Calculated properties

* orthorhombic Cu4GaGe (No. 63): r2SCAN mean Bader charge on copper atoms -0.05 e, mean Bader charge on gallium atoms 0.29 e, mean Bader charge on germanium atoms -0.07 e
* orthorhombic CaGe6Mn6 (No. 71): r2SCAN mean Bader charge on calcium atoms 1.33 e, mean Bader charge on manganese atoms 0.42 e, mean Bader charge on germanium atoms -0.64 e
* trigonal LaMgPt2Si2 (No. 164): r2SCAN mean Bader charge on lanthanum atoms 1.65 e, mean Bader charge on magnesium atoms 1.65 e, mean Bader charge on platinum atoms -1.85 e, mean Bader charge on silicon atoms 0.20 e
* triclinic C12H11ClN4O2 (No. 2): r²SCAN+rVV10 mean Bader charge on carbon atoms 0.42 e, mean Bader charge on hydrogen atoms 0.09 e, mean Bader charge on oxygen atoms -1.22 e, mean Bader charge on nitrogen atoms -0.84 e, mean Bader charge on chlorine atoms -0.25 e
* orthorhombic Ba3Ge4Ni4 (No. 71): r2SCAN mean Bader charge on barium atoms 1.20 e, mean Bader charge on nickel atoms -0.34 e, mean Bader charge on germanium atoms -0.56 e
* tetragonal IrLa2Ni4Sn3 (No. 115): r2SCAN mean Bader charge on lanthanum atoms 1.56 e, mean Bader charge on nickel atoms -0.45 e, mean Bader charge on iridium atoms -1.00 e, mean Bader charge on tin atoms -0.11 e
* Ca2Cu2Ga3 (C2/m): r2SCAN mean Bader charge on calcium atoms 1.33 e, mean Bader charge on copper atoms -0.65 e, mean Bader charge on gallium atoms -0.45 e
* monoclinic Al2NaO12P3Rb2 (No. 14): r2SCAN mean Bader charge on rubidium atoms 0.90 e, mean Bader charge on sodium atoms 0.89 e, mean Bader charge on aluminum atoms 2.60 e, mean Bader charge on phosphorus atoms 3.89 e, mean Bader charge on oxygen atoms -1.63 e
* trigonal LaNi2ScSn2 (No. 164): r2SCAN mean Bader charge on lanthanum atoms 1.51 e, mean Bader charge on scandium atoms 1.53 e, mean Bader charge on nickel atoms -0.77 e, mean Bader charge on tin atoms -0.75 e
* Sr7Ca2Al3O12F3 (P1): r2SCAN mean Bader charge on strontium atoms 1.60 e, mean Bader charge on calcium atoms 1.59 e, mean Bader charge on aluminum atoms 2.53 e, mean Bader charge on oxygen atoms -1.62 e, mean Bader charge on fluorine atoms -0.87 e
* RbAsS3 (P21): r²SCAN+rVV10 mean Bader charge on rubidium atoms 0.83 e, mean Bader charge on arsenic atoms 0.74 e, mean Bader charge on sulfur atoms -0.52 e
* TiWCrMn (F-43m): r2SCAN mean Bader charge on titanium atoms 1.26 e, mean Bader charge on tungsten atoms -0.62 e, mean Bader charge on chromium atoms -0.08 e, mean Bader charge on manganese atoms -0.56 e
* monoclinic CdS4Sb2 (No. 12): r²SCAN+rVV10 mean Bader charge on cadmium atoms 1.01 e, mean Bader charge on antimony atoms 1.27 e, mean Bader charge on sulfur atoms -0.89 e
* HfPd6Pt5 (Immm): r2SCAN mean Bader charge on hafnium atoms 1.93 e, mean Bader charge on palladium atoms -0.06 e, mean Bader charge on platinum atoms -0.31 e
* orthorhombic Pt2Si3Y2 (No. 63): r2SCAN mean Bader charge on yttrium atoms 1.68 e, mean Bader charge on platinum atoms -1.28 e, mean Bader charge on silicon atoms -0.27 e
* NbCo5 (F-43m): r2SCAN mean Bader charge on niobium atoms 1.22 e, mean Bader charge on cobalt atoms -0.24 e
* orthorhombic Ga8Rh3Tm3 (No. 71): r2SCAN mean Bader charge on thulium atoms 1.62 e, mean Bader charge on rhodium atoms -0.99 e, mean Bader charge on gallium atoms -0.24 e
* monoclinic AmKO8W2 (No. 12): r2SCAN mean Bader charge on potassium atoms 0.88 e, mean Bader charge on americium atoms 2.26 e, mean Bader charge on tungsten atoms 3.06 e, mean Bader charge on oxygen atoms -1.16 e
* orthorhombic AgMnZn3 (No. 63): r2SCAN mean Bader charge on manganese atoms 0.51 e, mean Bader charge on silver atoms -0.18 e, mean Bader charge on zinc atoms -0.11 e
* orthorhombic AsSe2Zr6 (No. 58): r2SCAN mean Bader charge on zirconium atoms 0.83 e, mean Bader charge on arsenic atoms -1.89 e, mean Bader charge on selenium atoms -1.55 e
* CePuCl6 (P-6): r²SCAN+U mean Bader charge on cerium atoms 2.12 e, mean Bader charge on plutonium atoms 2.10 e, mean Bader charge on chlorine atoms -0.70 e
* C10H18AuClCuN4O4 (C2221): r²SCAN+rVV10 mean Bader charge on nitrogen atoms -1.26 e, mean Bader charge on hydrogen atoms 0.07 e, mean Bader charge on copper atoms 1.18 e, mean Bader charge on gold atoms 0.34 e, mean Bader charge on carbon atoms 0.31 e, mean Bader charge on oxygen atoms -1.05 e
* hexagonal B6CrZr2 (No. 191): r2SCAN mean Bader charge on zirconium atoms 1.66 e, mean Bader charge on chromium atoms 1.07 e, mean Bader charge on boron atoms -0.73 e
* monoclinic Se3SnZr (No. 12): r²SCAN+rVV10 mean Bader charge on zirconium atoms 2.03 e, mean Bader charge on tin atoms 0.95 e, mean Bader charge on selenium atoms -0.99 e